r2SCAN with HSE06's shift gives amorphous Ge50Sb6Te44 (remark: a learned potential made the glass) a refractive index at 1550 nm of 4.956.
r2SCAN with HSE06's shift predicts that a-Si-Ca-O-N (cation ratio Si:Ca = 63:37, N/(N+O) = 0.52) (remark: a learned potential made the glass) has a calculated Tauc gap of 4.98 eV and a refractive index at 633 nm of 1.854.
r2SCAN with HSE06's shift predicts that a-AlHfTiOx (Al:Hf:Ti = 58:23:19) (remark: a learned potential made the glass) has a calculated Tauc gap of 4.36 eV and a refractive index at 633 nm of 1.944.
r2SCAN with HSE06's shift predicts that amorphous Si55Y40B5 oxide (remark: a learned potential made the glass) has a calculated Tauc gap of 6.35 eV and a refractive index at 633 nm of 1.702.
r2SCAN with HSE06's shift gives a-Si-O-N (N/(N+O) = 0.23) (remark: a learned potential made the glass) a calculated Tauc gap of 5.48 eV and a refractive index at 633 nm of 1.578.
r2SCAN+rVV10 gives amorphous Si54Mg46 oxynitride with 27% N (remark: a learned potential made the glass) a density of 2.863 g/cm³, a Young's modulus of 126 GPa, a mean coordination of the cations of 4.39, a mean bond length of 1.870 Å and a formation energy of -2.45 eV/atom.
r2SCAN+rVV10 predicts that a-Ge–Si–Se (30 at.% Ge, 16 at.% Si and 54 at.% Se) (remark: a learned potential made the glass) has a density of 4.187 g/cm³, a Young's modulus of 26.2 GPa, a mean coordination of 2.90, a mean bond length of 2.421 Å and a formation energy of -0.220 eV/atom.
r2SCAN with HSE06's shift predicts that amorphous Sn57Al35In8 oxide (remark: a learned potential made the glass) has a calculated Tauc gap of 2.86 eV and a refractive index at 633 nm of 1.949.
r2SCAN with HSE06's shift gives amorphous Y92Sc8 oxynitride with 12% N (remark: a learned potential made the glass) a calculated Tauc gap of 3.56 eV and a refractive index at 633 nm of 2.076.
DFT (r2SCAN) gives amorphous zinc indium oxide (Zn0.58In0.42O1.21) (remark: a learned potential made the glass) a static dielectric constant of 14.4.
r2SCAN+rVV10 gives amorphous Ge14As11Sb5Se70 (remark: a learned potential made the glass) a density of 4.392 g/cm³, a Young's modulus of 14.5 GPa, a mean coordination of 2.45, a mean bond length of 2.423 Å and a formation energy of -0.110 eV/atom.
r2SCAN+rVV10 gives a-Ge–Sb–Se (33 at.% Ge, 30 at.% Sb and 37 at.% Se) (remark: a learned potential made the glass) a density of 5.216 g/cm³, a Young's modulus of 30.9 GPa, a mean coordination of 3.02, a mean bond length of 2.596 Å and a formation energy of -0.0443 eV/atom.
r2SCAN+rVV10 predicts that a-C4H (2.219 g/cc) (remark: a learned potential made the glass) has a Young's modulus of 251 GPa, a mean coordination of 3.24, a mean bond length of 1.446 Å, a formation energy of 0.373 eV/atom and a pressure of 6.7 GPa.
r2SCAN with HSE06's shift predicts that amorphous As30S70 (remark: a learned potential made the glass; this method failed a lab check: Tauc gap, between like materials) has a calculated Tauc gap of 2.21 eV.
DFT (r2SCAN) gives a-ZnGaOx (Zn:Ga = 64:36) (remark: a learned potential made the glass) a static dielectric constant of 12.3.
r2SCAN with HSE06's shift gives a-ZrHfYOx (Zr:Hf:Y = 35:34:31) (remark: a learned potential made the glass) a calculated Tauc gap of 5.32 eV and a refractive index at 633 nm of 2.091.
DFT (r2SCAN) gives amorphous Si oxynitride with 15% N (remark: a learned potential made the glass) a static dielectric constant of 4.49.
DFT (r2SCAN) gives amorphous As30Ge9Se61 (remark: a learned potential made the glass) a static dielectric constant of 10.4.
DFT (r2SCAN) predicts that amorphous Ta74Ge26 oxide (remark: a learned potential made the glass) has a static dielectric constant of 14.9.
DFT (r2SCAN) predicts that amorphous Ga30In29Sn29Zn12 oxide (remark: a learned potential made the glass) has a static dielectric constant of 16.6.
DFT (r2SCAN) predicts that amorphous Fe58B22Ti20 (remark: a learned potential made the glass) has a density of 6.551 g/cm³, a mean coordination of 12.0, a mean bond length of 2.521 Å and a formation energy of -0.0942 eV/atom.
DFT (r2SCAN) gives amorphous aluminum lutetium oxide (Lu/(Al+Lu) = 0.38) (remark: a learned potential made the glass) a static dielectric constant of 11.0.
a learned potential gives amorphous Si44Y28Mg20Ta8 oxynitride with 17% N a density of 4.056 g/cm³, a number density of 77.32 atoms/nm³ and a mean coordination of the cations of 5.056.
r2SCAN with HSE06's shift predicts that a-ZrHfYOx (Zr:Hf:Y = 68:16:16) (remark: a learned potential made the glass) has a calculated Tauc gap of 5.22 eV and a refractive index at 633 nm of 2.150.